When rhombohedral In2Al5 (R-3m) (-1.2% strain applied along the [11-20] axis) is calculated with DFT (PBE), the electronic density of states near the Fermi level (within about 0.2 eV) is 0.428 states/eV per atom, the strain energy per atom is -0.311 meV/atom and the σ_uniaxial (tensile > 0) is 0.099 GPa.
When rhombohedral ordered In0.5Al0.5P0.5Sb0.5 (R3m) ((0001)-plane biaxial strain: +1%) is calculated with DFT (PBE), the electronic density of states near the Fermi level (within about 0.2 eV) is 0.076 states/eV per atom, the strain energy per atom is 1.784 meV/atom and the direction-averaged in-plane stress σip (positive for tension) is 1.007 GPa.
When an atomically thin sheet of MoReS4 is calculated with DFT-LDA, the electronic density of states near the Fermi level (within about 0.2 eV) is 0.555 states/eV per atom.
When orthorhombic NiGe (Pnma) (+1% uniaxial strain along [010]) is calculated with DFT-LDA, the electronic density of states near the Fermi level (within about 0.2 eV) is 0.268 states/eV per atom, the strain energy per atom is 0.591 meV/atom and the σ_uniaxial (tensile > 0) is 1.086 GPa.
We ran r2SCAN meta-GGA on cubic Li3Cu (Pm-3m) and found that its electronic density of states near the Fermi level (within about 0.2 eV) is 0.345 states/eV per atom.
We ran DFT-LDA on rocksalt yttrium monoantimonide (Fm-3m) and found that its electronic density of states near the Fermi level (within about 0.2 eV) is 0.147 states/eV per atom, its Voigt–Reuss–Hill shear modulus is 41.14 GPa, its Young's modulus E in the Hill approximation is 103.7 GPa, its elastic stiffness constant C11 is 180.2 GPa, its elastic stiffness constant C12 is 18.07 GPa and its elastic stiffness constant C44 is 25.16 GPa.
We ran MS2 on Ba3La2Bi3 (P-4m2) and found that its electronic density of states near the Fermi level (within about 0.2 eV) is 1.183 states/eV per atom.
When triclinic B4N2AsP (P1) (-1% strain applied along the [001] axis) is calculated with GFN1-xTB (tight binding), the electronic density of states near the Fermi level (within about 0.2 eV) is 0.205 states/eV per atom, the strain energy per atom is 0.489 meV/atom and the σ_uniaxial (tensile > 0) is -1.680 GPa.
We ran DFT-LDA on trigonal NbMoN2 (P-3m1) (-3% strain applied along the [0001] axis) and found that its electronic density of states near the Fermi level (within about 0.2 eV) is 0.371 states/eV per atom, its strain energy per atom is 22.38 meV/atom and its σ_uniaxial (tensile > 0) is -23.60 GPa.
We ran r2SCAN+rVV10 on Ru3C (Cmcm) (at 6 GPa) and found that its electronic density of states near the Fermi level (within about 0.2 eV) is 0.884 states/eV per atom.
When trigonal TaGeSi (P3212) ((11-20)-plane biaxial strain: -1%) is calculated with DFT (PBEsol), the electronic density of states near the Fermi level (within about 0.2 eV) is 0.369 states/eV per atom, the strain energy per atom is 4.313 meV/atom and the direction-averaged in-plane stress σip (positive for tension) is -4.662 GPa.
We ran DFT (PBE) on orthorhombic VGeO4 (Cmmm) and found that its electronic density of states near the Fermi level (within about 0.2 eV) is 0.459 states/eV per atom, its spin polarization near the Fermi level is 94.18 % and its maximum site-projected spin moment is 0.973 μB.
We ran DFT (PBE) on ScCr5Sn2C2 (I4/mmm) (remark: doubtful) and found that its electronic density of states near the Fermi level (within about 0.2 eV) is 0.664 states/eV per atom.
When tetragonal Al2PN (P-4m2) is calculated with DFT-LDA (remark: doubtful), the electronic density of states near the Fermi level (within about 0.2 eV) is 0.101 states/eV per atom.
When YCl (R-3m) is calculated with vdW-DF-C09, the electronic density of states near the Fermi level (within about 0.2 eV) is 1.545 states/eV per atom and the mean carrier speed at the Fermi energy is 0.872 10⁵ m/s.
When an atomically thin sheet of TaMoO4 (biaxial strain ε∥ = -0.75%) is calculated with r2SCAN meta-GGA, the electronic density of states near the Fermi level (within about 0.2 eV) is 0.292 states/eV per atom.
When orthorhombic SrHf7 (Pmm2) ((001)-plane biaxial strain: +0.75%) is calculated with DFT (PBE), the electronic density of states near the Fermi level (within about 0.2 eV) is 0.883 states/eV per atom, the strain energy per atom is 1.359 meV/atom and the direction-averaged in-plane stress σip (positive for tension) is 1.200 GPa.
We ran WC on tetragonal Fe2Ni (I4/mmm) (initial structure: Fmmm) and found that its electronic density of states near the Fermi level (within about 0.2 eV) is 0.765 states/eV per atom, its mean carrier speed at the Fermi energy is 3.736 10⁵ m/s, its spin polarization near the Fermi level is -34.31 %, its maximum site-projected spin moment is 2.514 μB and its structural energy difference relative to the I4/mmm form is 0.00 meV/atom.
When tetragonal TiMoIr3Co3 (P-4m2) is calculated with DFT (PBEsol), the electronic density of states near the Fermi level (within about 0.2 eV) is 0.679 states/eV per atom.
When cubic niobium-three-tin (Nb3Sn) (Pm-3m) is calculated with rSCAN, the electronic density of states near the Fermi level (within about 0.2 eV) is 0.951 states/eV per atom.
We ran DFT-LDA on NiSc (Pm-3m) (+3% biaxial strain in the (001) plane) (remark: doubtful: the k-mesh, or the interpolation on it, may be too coarse) and found that its electronic density of states near the Fermi level (within about 0.2 eV) is 0.665 states/eV per atom.
We ran DFT (PBEsol) on tetragonal La2BiNiO6 (P4/mmm) and found that its electronic density of states near the Fermi level (within about 0.2 eV) is 0.236 states/eV per atom and its spin polarization near the Fermi level is 8.17 %.
When rhombohedral TaZrC2 (R-3m) is calculated with r2SCAN meta-GGA, the electronic density of states near the Fermi level (within about 0.2 eV) is 0.226 states/eV per atom.
We ran DFT (PBE) on cubic ZrCu2Ag (Fm-3m) and found that its electronic density of states near the Fermi level (within about 0.2 eV) is 0.757 states/eV per atom, its mean carrier speed at the Fermi energy is 4.043 10⁵ m/s, its Voigt–Reuss–Hill shear modulus is 35.88 GPa, its Young's modulus E in the Hill approximation is 98.08 GPa, its elastic stiffness constant C11 is 142.6 GPa and its elastic stiffness constant C12 is 112.8 GPa.
When hexagonal CaGa2 (P63/mmc) ((0001)-plane biaxial strain: +2%) is calculated with revTPSS, the electronic density of states near the Fermi level (within about 0.2 eV) is 0.139 states/eV per atom.
We ran DFT (PBE) on trigonal SnZrReSe6 (P3m1) and found that its electronic density of states near the Fermi level (within about 0.2 eV) is 0.365 states/eV per atom, its spin polarization near the Fermi level is 40.51 % and its maximum site-projected spin moment is 1.092 μB.
When hexagonal ordered Nb0.5Ta0.5P (P-6m2) (under uniaxial strain of -3% in the [1-100] direction, other dimensions fixed) is calculated with DFT (PBE), the electronic density of states near the Fermi level (within about 0.2 eV) is 0.162 states/eV per atom, the mean carrier speed at the Fermi energy is 3.671 10⁵ m/s, the strain energy per atom is 13.30 meV/atom and the σ_uniaxial (tensile > 0) is -9.110 GPa.
We ran PW91 on orthorhombic Co2ZrSi6 (Immm) and found that its electronic density of states near the Fermi level (within about 0.2 eV) is 0.231 states/eV per atom.
We ran DFT (PBE) on rhombohedral Ta5Al2C3 (R-3m) ((0001)-plane biaxial strain: +1%) and found that its electronic density of states near the Fermi level (within about 0.2 eV) is 0.234 states/eV per atom, its strain energy per atom is 3.658 meV/atom and its direction-averaged in-plane stress σip (positive for tension) is 4.005 GPa.
We ran revTPSS on hexagonal CuHg4P3 (P-6m2) (pressure: 1 GPa) and found that its electronic density of states near the Fermi level (within about 0.2 eV) is 0.347 states/eV per atom.
We ran DFT (PBEsol) on IrCo2NiAl4 (Pmmm) (-0.75% biaxial strain in the (001) plane) and found that its electronic density of states near the Fermi level (within about 0.2 eV) is 0.467 states/eV per atom, its spin polarization near the Fermi level is 11.58 %, its maximum site-projected spin moment is 0.238 μB, its strain energy per atom is 1.025 meV/atom and its direction-averaged in-plane stress σip (positive for tension) is -1.495 GPa.
We ran DFT (PBE) on cubic zirconium monoarsenide (ZrAs) (Fm-3m) ((001)-plane biaxial strain: +1.5%) and found that its electronic density of states near the Fermi level (within about 0.2 eV) is 0.537 states/eV per atom, its mean carrier speed at the Fermi energy is 6.930 10⁵ m/s and its direction-averaged in-plane stress σip (positive for tension) is 4.188 GPa.